With HSE06-D3(BJ)//r2SCAN+rVV10, we obtain for the etch step (*NH)Si(CH3)3 + H2O(g) → *NH2 + Si(CH3)3(OH)(g) (H2O breaking the last Si-N back bond) on SiO$_2$(101) surface in the α-cristobalite phase with a silanol number of 4.9 OH/nm² (single silanols) (1.63 nm² surface cell) a vacuum-referenced energy of the slab's lowest unoccupied state after reaction and desorption of any volatile product of -1.21 eV.